{"formula": "metathesis reaction NiCl2 + In(CH3)3 → Ni(CH3)Cl + In(CH3)2Cl in the gas phase", "xc": "collision-limit rate theory on PW6B95-D3(BJ)//ωB97X-D3(BJ)", "remark": "not checked against measurements; no saddle was found, and the real rate may be far lower; the pair may be trapped as a complex", "upper bound on log10(k_∞/cm³ molecule⁻¹ s⁻¹) at 100 °C": -9.6, "upper bound on log10(k_∞/cm³ molecule⁻¹ s⁻¹) at 200 °C": -9.5, "upper bound on log10(k_∞/cm³ molecule⁻¹ s⁻¹) at 300 °C": -9.5, "upper bound on log10(k_∞/cm³ molecule⁻¹ s⁻¹) at 400 °C": -9.5}
{"formula": "gas-phase ligand-exchange reaction Ta(CH3O)5 + SiH3N(CH3)2 → Ta(N(CH3)2)(CH3O)4 + SiH3OCH3", "xc": "collision-limit rate theory on PBE0-D3(BJ)//ωB97X-D3(BJ)", "remark": "not checked against measurements; no saddle was found, and the real rate may be far lower", "upper bound on log10(k_∞/cm³ molecule⁻¹ s⁻¹) at 100 °C": -11.2, "upper bound on log10(k_∞/cm³ molecule⁻¹ s⁻¹) at 200 °C": -11.0, "upper bound on log10(k_∞/cm³ molecule⁻¹ s⁻¹) at 300 °C": -10.8, "upper bound on log10(k_∞/cm³ molecule⁻¹ s⁻¹) at 400 °C": -10.7}
{"formula": "gas-phase protonolysis SnCl2 + CH3CH(CH3)OH → Sn(CH3CH(CH3)O)Cl + HCl", "xc": "collision-limit rate theory on r²SCAN-D4//ωB97X-D3(BJ)", "remark": "the same calculation in ωB97M-V missed its lab check on rates; no saddle was found, and the real rate may be far lower", "upper bound on log10(k_∞/cm³ molecule⁻¹ s⁻¹) at 100 °C": -17.4, "upper bound on log10(k_∞/cm³ molecule⁻¹ s⁻¹) at 200 °C": -16.0, "upper bound on log10(k_∞/cm³ molecule⁻¹ s⁻¹) at 300 °C": -15.1, "upper bound on log10(k_∞/cm³ molecule⁻¹ s⁻¹) at 400 °C": -14.5}
{"formula": "gas-phase ligand exchange Ti(N(CH3)2)2Cl2 + AlCl3 → Ti(N(CH3)2)Cl3 + Al(N(CH3)2)Cl2", "xc": "collision-limit rate theory on CCSD(T)//ωB97X-D3(BJ)", "remark": "not checked against measurements; no saddle was found, and the real rate may be far lower; the pair may be trapped as a complex", "upper bound on log10(k_∞/cm³ molecule⁻¹ s⁻¹) at 100 °C": -10.7, "upper bound on log10(k_∞/cm³ molecule⁻¹ s⁻¹) at 200 °C": -10.4, "upper bound on log10(k_∞/cm³ molecule⁻¹ s⁻¹) at 300 °C": -10.2, "upper bound on log10(k_∞/cm³ molecule⁻¹ s⁻¹) at 400 °C": -10.1}
{"formula": "the gas-phase protolysis Ti(NH2)3Br + NH3 → Ti(NH2)4 + HBr", "xc": "collision-limit rate theory on CCSD(T)//ωB97X-D3(BJ)", "remark": "the same calculation in ωB97M-V missed its lab check on rates; no saddle was found, and the real rate may be far lower", "upper bound on log10(k_∞/cm³ molecule⁻¹ s⁻¹) at 100 °C": -23.7, "upper bound on log10(k_∞/cm³ molecule⁻¹ s⁻¹) at 200 °C": -20.6, "upper bound on log10(k_∞/cm³ molecule⁻¹ s⁻¹) at 300 °C": -18.5, "upper bound on log10(k_∞/cm³ molecule⁻¹ s⁻¹) at 400 °C": -17.0}
{"formula": "the gas-phase ligand exchange Ni(dmap)2 + AlH3 → NiH(dmap) + AlH2(dmap)", "case": "dmap: 1-dimethylamino-2-propoxide", "xc": "collision theory for hard spheres 5 Å across", "remark": "not checked against measurements; no saddle was found, and the real rate may be far lower; needs a change of spin, so may be far slower; the pair may be trapped as a complex", "log10 k (upper bound, k in cm³ molecule⁻¹ s⁻¹, triplet path, high-pressure limit, 100 °C)": -9.4, "log10 k (upper bound, k in cm³ molecule⁻¹ s⁻¹, triplet path, high-pressure limit, 200 °C)": -9.3, "log10 k (upper bound, k in cm³ molecule⁻¹ s⁻¹, triplet path, high-pressure limit, 300 °C)": -9.3, "log10 k (upper bound, k in cm³ molecule⁻¹ s⁻¹, triplet path, high-pressure limit, 400 °C)": -9.2}
{"formula": "the gas-phase protolysis Al(CH3)2Cl + CH3SH → Al(CH3S)(CH3)2 + HCl", "xc": "collision-limit rate theory on r²SCAN-D4//ωB97X-D3(BJ)", "remark": "the same calculation in ωB97M-V missed its lab check on rates; no saddle was found, and the real rate may be far lower", "upper bound on log10(k_∞/cm³ molecule⁻¹ s⁻¹) at 100 °C": -18.9, "upper bound on log10(k_∞/cm³ molecule⁻¹ s⁻¹) at 200 °C": -17.1, "upper bound on log10(k_∞/cm³ molecule⁻¹ s⁻¹) at 300 °C": -15.9, "upper bound on log10(k_∞/cm³ molecule⁻¹ s⁻¹) at 400 °C": -15.0}
{"formula": "the gas-phase protolysis Co(acac)2 + (CH3)2NNH2 → Co(CH3N(CH3)NH)(acac) + Hacac", "case": "Hacac: acetylacetone (enol), acac: acetylacetonate", "xc": "collision-limit rate theory on r²SCAN-D4//ωB97X-D3(BJ)", "remark": "the same calculation in ωB97M-V missed its lab check on rates; no saddle was found, and the real rate may be far lower; a ground state's spin is unsure", "upper bound on log10(k_∞/cm³ molecule⁻¹ s⁻¹) at 100 °C": -25.1, "upper bound on log10(k_∞/cm³ molecule⁻¹ s⁻¹) at 200 °C": -21.4, "upper bound on log10(k_∞/cm³ molecule⁻¹ s⁻¹) at 300 °C": -19.1, "upper bound on log10(k_∞/cm³ molecule⁻¹ s⁻¹) at 400 °C": -17.4}
{"formula": "metathesis reaction NbH3F2 + BH3 → NbH4F + BH2F in the gas phase", "xc": "collision-limit rate theory on r²SCAN-D4//ωB97X-D3(BJ)", "remark": "not checked against measurements; no saddle was found, and the real rate may be far lower; one step's saddle wasn't found in DFT; the pair may be trapped as a complex", "upper bound on log10(k_∞/cm³ molecule⁻¹ s⁻¹) at 100 °C": -20.4, "upper bound on log10(k_∞/cm³ molecule⁻¹ s⁻¹) at 200 °C": -17.7, "upper bound on log10(k_∞/cm³ molecule⁻¹ s⁻¹) at 300 °C": -16.0, "upper bound on log10(k_∞/cm³ molecule⁻¹ s⁻¹) at 400 °C": -14.8}
{"formula": "gas-phase oxidative addition RhCp + HBr → RhHCpBr", "xc": "collision theory for hard spheres 5 Å across", "remark": "not checked against measurements; no saddle was found, and the real rate may be far lower; needs a change of spin, so may be far slower; may be far slower at low pressure", "common logarithm of an upper bound on the second-order rate constant in cm³/molecule/s (100 °C, singlet reaction path, infinite-pressure limit)": -9.5, "common logarithm of an upper bound on the second-order rate constant in cm³/molecule/s (200 °C, singlet reaction path, infinite-pressure limit)": -9.5, "common logarithm of an upper bound on the second-order rate constant in cm³/molecule/s (300 °C, singlet reaction path, infinite-pressure limit)": -9.4, "common logarithm of an upper bound on the second-order rate constant in cm³/molecule/s (400 °C, singlet reaction path, infinite-pressure limit)": -9.4}